We ran hybrid DFT (HSE06) on B substituting for Si, plus added H, near the SiO2/Si(001) interface in structural model 3 (d_int = 3.5 Å (in Si, from interface #1)) (remark: one site in one model; this method missed its lab check) and found that its Fermi energy relative to the Si VBM at which charge states 0 and -1 are equally stable is 1.00 eV.

We ran hybrid DFT (HSE06) on the complex formed by a substitutional Ca impurity at the Ga site and a substitutional N impurity at the O site in monoclinic gallium sesquioxide (charge +3, spin 1/2, on the O site with 3 Ga at a mean 1.91 Å and the Ga site with 6 O at a mean 2.00 Å, about C1 symmetry, nucleus: O with 1 N at 1.36 Å and 2 Ga at 2.02 to 2.15 Å, 1.36 Å from the atom with the most spin) and found that its ¹⁷O isotropic hyperfine coupling constant is -16.8 MHz, its axial component of the ¹⁷O hyperfine tensor, (A∥ − A_iso)/2 is -23.1 MHz, its N↑ − N↓ in the atom's Voronoi cell is 0.121 electrons, its net s-electron spin within the atom's projector augmented-wave sphere is 0.002 electrons and its p-projected spin magnetization within the atom's PAW sphere is 0.089 electrons.

When an ordered monolayer of the amine C6H7N (R-NH2 → RNH2*, R = phenyl) on clean rutile TiO2(110) (coverage 2.61 molecules nm⁻², 1 per surface cell) is calculated with BEEF-vdW on rev-vdW-DF2 geometries (remark: not checked against measurements; sensitive to the slab's thickness), the energy change per molecule on reaction of the gas with the uncoated surface (negative if energy is released) is -1.15 eV.

We ran LC-ωPBE-D3(BJ)/SMD//B3LYP-D4 on the aqueous cleavage of the Ti-N bond of Ti(NH2)3-NHTi(NH2)3 (a cluster model of a nitrogen-rich nitride of Ti) by acid hydrolysis with H3O⁺ (3 more waters included explicitly, 1 mol dm⁻³ etchant, proceeds by hydrolysis) (remark: this method missed its lab check; includes the metal's uptake of water; the metal may hold too few waters; forms with a further bridge, which can be much lower, were left out) and found that its Gibbs free energy of the reactant complex relative to the separated reactants at 25 °C is -544.7 kJ/mol, its Gibbs energy of the activated complex for titanium–nitrogen bond rupture minus that of the isolated reactants at 25 °C is -493.6 kJ/mol and its G_rel of the product complex (25 °C, reference: infinitely separated reactants) is -536.4 kJ/mol.

When the gas-phase reaction Si(CH3)3(OH) + H2O → Si(CH3)2(OH)2 + CH4 is calculated with ωB97M-V//ωB97X-D3(BJ), the Eckart tunnelling correction κ for the highest-energy TS at 100 °C is 4, the Eckart tunnelling correction κ for the highest-energy TS at 200 °C is 2.2, the Eckart tunnelling correction κ for the highest-energy TS at 300 °C is 1.7 and the Eckart tunnelling correction κ for the highest-energy TS at 400 °C is 1.4.

When diffusion of hydrogen along the Σ3 (112)[1-10] symmetrical tilt grain boundary in face-centered cubic copper is calculated with DFT-PBEsol (remark: the same calculation in r2SCAN missed its lab check), the Q along [1-10] (formation + migration) is 0.18 eV, the Q along [11-1] (formation + migration) is 0.49 eV, the minimum activation energy over directions, referenced to bulk diffusion is -0.22 eV and the activation energy in the easiest direction minus the bulk value, plus the segregation energy is -0.29 eV.

We ran DFT (r2SCAN) on tetragonal (P42/nmc) Hf0.25Zr0.75O2 with Mg on 3.12% of the cation sites and compensating vacancies on 1.56% of the O sites (stress-free, one quasi-random Zr24Hf7MgO63 cell) (remark: not checked against measurements) and found that its min(a_pc, b_pc, c_pc) is 5.085 Å, its second-longest pseudocubic lattice parameter is 5.085 Å and its longest pseudocubic lattice parameter is 5.205 Å.

When the etch step (*N)SiF3 + HCl(g) + H2O(g) → *NH + H2O(g) + SiClF3(g) (HCl breaking the last Si-N back bond, with H2O as the proton's relay; once the site has reacted with 2 HF; the site also has a dative bond) on β-Si3N4(0001) with surface densities of 6.0 NH2/nm² and 6.0 NH/nm² (1.50 nm² surface cell) is calculated with r²SCAN+rVV10 (remark: this method missed its lab check on barriers; a higher saddle may lie on the way; other bonds change too; the by-product is still bonded; the reference surface relaxed to a lower form; the saddle covers only a later part of the step; the saddle covers only part of the step), the reverse activation energy from the adsorbed products is 1.01 eV.

When an O atom (bonded to 5 In; to 3 In without the defect; 3.09 Å from the defect) at interstitial H (charge -1; as a hydroxyl; nearest metals In at 2.4 Å, In at 2.5 Å, In at 2.7 Å, In at 2.9 Å and In at 2.9 Å) in amorphous In2O3 is calculated with LAK on r²SCAN geometries (remark: such values missed their lab check; a learned potential made the glass; it may ionize in a larger cell; metals trap two of the electrons, and in HSE06 such forms are almost never as stable as charge +1; includes a lasting rearrangement of the glass), the ¹⁷O C_Q is -1.38 MHz.

When vacancy-mediated Bi diffusion in Ti2AlC (P63/mmc, #194) (substituting for Al, as a complex with a vacant Al site) is calculated with RPBE on r²SCAN geometries (remark: not checked against measurements), the solute–vacancy binding enthalpy at 0 K (positive when the pair is bound) is 0.25 eV.

We ran harmonic transition-state theory on rev-vdW-DF2 on SiH4(ads) → SiH3(ads) + H(ads) on NbSi2(10-12) (Si termination, I precoverage 5.2 nm⁻²) (surface cell area 1.53 nm²) (remark: this method missed its lab check on clean surfaces' barriers; the layer rearranges into a higher form than its reference, and a lower one may exist; the surface itself rearranges) and found that its 200 °C forward rate constant, log10(k/s⁻¹) is 11.2, its 300 °C forward rate constant, log10(k/s⁻¹) is 11.6 and its 400 °C forward rate constant, log10(k/s⁻¹) is 11.8.

When a Ga atom (neighbours O at 1.82, 1.87 and 1.89 Å; H at 1.61 Å; nearest metal Ga at 2.75 Å; 1.61 Å from the defect) at an O vacancy holding one H (charge +1; as H on metal; the missing O was bonded to 1 Ga and 3 Zn; nearest metals Ga at 1.8 Å, Zn at 2.1 Å, Zn at 2.6 Å, Zn at 2.8 Å and Ga at 3.2 Å) in amorphous Ga-Zn mixed oxide with a molar Ga-to-Zn ratio of 1:5 is calculated with DFT (r2SCAN) (remark: such values missed their lab check; a learned potential made the glass), the C_Q(⁷¹Ga) is 18.2 MHz and the asymmetry parameter η of the electric field gradient tensor is 0.20.

We ran DFT-PBEsol on a single Ag adatom on Ag(111) at +1.5% biaxial strain (remark: not checked against measurements) and found that its E_d (hopping, easiest direction) is 0.072 eV.

We ran optB88-vdW//rev-vdW-DF2 on the conversion of adsorbed Mo(NH3)I2 to adsorbed Mo(NH2)(HI)I on Mo/N-terminated β-Mo2N(001) (remark: this method puts whole depositions too far uphill) and found that its reaction energy E_rxn, non-interacting separate adsorbates is 1.20 eV.

We ran LDA on r²SCAN+rVV10 geometries on a free-standing (111) film of 6 cation layers cut from polar orthorhombic (Pca21) ZrO2 (polar axis c, 1×2 cell, with 2 × (OH⁻ added on the positive face and H⁺ added on the negative face), doped with 2 Y for Zr and 1 O vacancy per 92 Å² cell, dopants in the outermost cation layer at the polarization's negative face) (remark: the same calculation in r2SCAN+rVV10 missed its lab check; includes a lasting rearrangement of the host) and found that its E_seg(Y) relative to the slab's central layers (negative means segregation is preferred) is -0.975 eV per Y.

We ran PBEsol ΔSCF on r²SCAN+rVV10 geometries on a C atom (in C9H15Pt; bonded to 3 H and Pt; one of 3 alike) of the adsorbed product of the step Pt(MeCp)Me3 → C9H15Pt* + H* (Pt(MeCp)Me3 dissociates at a C-H bond of the ring's methyl) on bare Ru(0001) slab (coverage = 0.99/nm2) (remark: not checked against measurements; the product may have lower forms; a charge-transfer final state, so the main line may lie higher) and found that its C 1s binding energy plus the adsorbate-free surface's work function, minus the 1s binding energy of C bonded to 3 H and Pt in gas-phase Pt(MeCp)Me3 is 0.25 eV.

We ran transition-state theory on r²SCAN+rVV10 on a single Bi adatom at an A step (with a square microfacet) of Al(111) (remark: this method missed its lab check on barriers) and found that its rate constant k(25 °C) per path for terrace hops is 1.5e+09 s⁻¹, its rate constant k(100 °C) per path for terrace hops is 5.9e+09 s⁻¹, its rate constant k(250 °C) per path for terrace hops is 2.8e+10 s⁻¹ and its rate constant k(400 °C) per path for terrace hops is 6.8e+10 s⁻¹.

When a surface Ta atom (bonded to 5 N, and to N of the adsorbate; 0.3 Å below the adsorbate-free surface's top heavy atom) beside intact adsorbed NO on clean c-TaN(100) with a distorted structure (coverage = 0.65/nm2) is calculated with r²SCAN ΔSCF on r²SCAN+rVV10 geometries (remark: its lab check passed, but had no case like this; the thin slab distorts; the surface is metastable, as it has a lower form; the slab is probably too thin, so it may be 0.4 eV off; its calibration, in a metal, may not carry over; a bond of the surface opens), the Ta 4f7/2 core-level binding energy relative to E_F (calibrated against one experimental peak) is 24.22 eV.

When Hf0.25Zr0.75O2:La (Pca2₁, 12.5% cation-site substitution, 3.12% of O sites vacant for charge balance) (zero stress, single Zr21Hf7La4O62 SQS, single domain, axis 1 ∥ long axis, axis 3 ∥ P (fluorite reference)) is calculated with r²SCAN+rVV10 (remark: the polar phase is strongly distorted), the clamped-ion term e33^(0) is 0.41 C/m2, the e33^int is -0.97 C/m2 and the frozen-ion elastic constant C33 is 422 GPa.

We ran RPBE on rescaled PBEsol geometries on the ledge along [1-11] on the (110)-oriented surface of tungsten silicide (WSi2) (C11b type, unreconstructed surface, single-layer step) (remark: not checked against measurements; not resolved from the numerical error) and found that its inverse-square step repulsion constant A (A/w² contribution to the step energy per length at separation w) is -50 meV Å.

When the complex formed by a substitutional Nb impurity at the Zr site and the O vacancy in monoclinic zirconium(IV) oxide (P21/c, #14) (charge -2, spin 1/2, on the O site with 4 Zr at a mean 2.21 Å, about C1 symmetry, nucleus: O with 2 Zr at 2.02 to 2.04 Å and 1 Nb at 2.07 Å, 2.07 Å from the atom with the most spin) is calculated with PBEsol on HSE06 geometries, the ¹⁷O isotropic hyperfine coupling constant is -1.62 MHz, the axial component of the ¹⁷O hyperfine tensor, (A∥ − A_iso)/2 is -4.81 MHz and the N↑ − N↓ in the atom's Voronoi cell is 0.046 electrons.

When an O atom (neighbours Ga at 1.90 Å (which has 5 O), Ga at 1.91 Å (5 O), In at 2.15 Å (5 O)) in amorphous In-Ga oxide (In:Ga = 1:2) (defect-free, quenched sample 5, 1 eV broadening, energy scale calibrated to ZnO's measured peak) is calculated with r²SCAN with a full core hole (remark: such values missed their lab check; a learned potential made the glass), the oxygen K-edge XAS onset (0.25 Mb cross-section threshold) is 531.91 eV, the center of gravity of the O K-edge absorption from 528 to 548 eV is 539.12 eV, the O K-edge XAS peak position (1st of 3 peaks) is 534.0 eV, the O K-edge XAS peak position (peak 2 of 3) is 537.3 eV and the hν at O K-edge XAS peak 3 of 3 is 540.9 eV.

When *CH2NH2 → *CH2NH + *H on the Si/Ti-terminated Ti5Si3(0001) facet is calculated with harmonic transition-state theory on optB88-vdW//rev-vdW-DF2 (remark: the same calculation in rev-vdW-DF2 missed its lab check on barriers; the program warned about an electronic state), the 200 °C forward rate constant, log10(k/s⁻¹) is 1.7, the 300 °C forward rate constant, log10(k/s⁻¹) is 3.8, the 400 °C forward rate constant, log10(k/s⁻¹) is 5.2 and the log10 of the backward rate constant in site⁻¹ s⁻¹ at 300 °C and unit coverages is -5.5.

When gaseous AlH(NEtMe2) (name: (ethyldimethylamine)hydridoaluminium) is calculated with binary-encounter-Bethe (BEB) theory on G0W0 levels//ωB97X-D3(BJ) (remark: this method missed its lab check), the maximum total electron-impact ionization cross section is 18.9 Å².